First-principles data

Within r2SCAN meta-GGA, SrNbO3 (space group Pnma) is found to have a polarization-dependent reflectance difference (633 nm) of 5 points, a mean imaginary relative permittivity ε″ due to interband transitions in the 800–2500 nm range of 0.3, an average C_abs/V of a small sphere in water (λ = 700–1350 nm) of 52.0 μm² per μm³ and an average C_abs/V of a small sphere in water (λ = 400–700 nm) of 10.2 μm² per μm³. Within r2SCAN meta-GGA, FeW2O6 (space group Immm) (wavelength: 633, thickness: 10) is found to have a polarization-dependent reflectance difference (633 nm) of 31 points, an average C_abs/V of a small sphere in water (λ = 400–700 nm) of 24.7 μm² per μm³, an average C_abs/V of a small sphere in water (λ = 700–1350 nm) of 26.5 μm² per μm³ and a mean imaginary relative permittivity ε″ due to interband transitions in the 800–2500 nm range of 8.0. Within r2SCAN meta-GGA, rock salt TiN (space group Fm-3m) is found to have a polarization-dependent reflectance difference (633 nm) of 0 points, a mean imaginary relative permittivity ε″ due to interband transitions in the 800–2500 nm range of 8.3, an average C_abs/V of a small sphere in water (λ = 700–1350 nm) of 1.4 μm² per μm³ and an average C_abs/V of a small sphere in water (λ = 400–700 nm) of 44.8 μm² per μm³. Within r2SCAN meta-GGA, BaSr2Hf6N9 (space group P-31m) is found to have a polarization-dependent reflectance difference (633 nm) of 23 points, a mean imaginary relative permittivity ε″ due to interband transitions in the 800–2500 nm range of 1.8, an average C_abs/V of a small sphere in water (λ = 700–1350 nm) of 33.1 μm² per μm³ and an average C_abs/V of a small sphere in water (λ = 400–700 nm) of 8.1 μm² per μm³. Within r²SCAN+rVV10, NaBi3Se4 (space group Pm-3m) is found to have a polarization-dependent reflectance difference (633 nm) of 0 points, a mean imaginary relative permittivity ε″ due to interband transitions in the 800–2500 nm range of 20.6, an average C_abs/V of a small sphere in water (λ = 700–1350 nm) of 9.5 μm² per μm³ and an average C_abs/V of a small sphere in water (λ = 400–700 nm) of 13.8 μm² per μm³. Si12C13P (space group I-4) was studied in r2SCAN meta-GGA, where its polarization-dependent reflectance difference (633 nm) equals 0 points, its mean imaginary relative permittivity ε″ due to interband transitions in the 800–2500 nm range equals 0.3, its average C_abs/V of a small sphere in water (λ = 700–1350 nm) equals 19.5 μm² per μm³ and its average C_abs/V of a small sphere in water (λ = 400–700 nm) equals 2.1 μm² per μm³. Sr2PbNbO6 (space group P21/c) (wavelength: 633, thickness: 10) was studied in r2SCAN meta-GGA, where its polarization-dependent reflectance difference (633 nm) equals 0 points. Within r2SCAN meta-GGA, NbNCl (space group Pmmn) is found to have a polarization-dependent reflectance difference (633 nm) of 75 points, a mean imaginary relative permittivity ε″ due to interband transitions in the 800–2500 nm range of 3.3, an average C_abs/V of a small sphere in water (λ = 700–1350 nm) of 3.2 μm² per μm³ and an average C_abs/V of a small sphere in water (λ = 400–700 nm) of 20.8 μm² per μm³. Within r2SCAN meta-GGA, BaSr2BiF4 (space group P4mm) is found to have a polarization-dependent reflectance difference (633 nm) of 58 points, a mean imaginary relative permittivity ε″ due to interband transitions in the 800–2500 nm range of 0.0, an average C_abs/V of a small sphere in water (λ = 700–1350 nm) of 39.0 μm² per μm³ and an average C_abs/V of a small sphere in water (λ = 400–700 nm) of 3.9 μm² per μm³. NaSc3S4 (space group R-3m) was studied in r²SCAN+rVV10, where its polarization-dependent reflectance difference (633 nm) equals 50 points. Within r2SCAN meta-GGA, PtAu2Al6 (space group P-3m1) is found to have a polarization-dependent reflectance difference (633 nm) of 2 points. Within r²SCAN+rVV10, Rb11Ag3O5 (space group C2/m) is found to have a polarization-dependent reflectance difference (633 nm) of 8 points.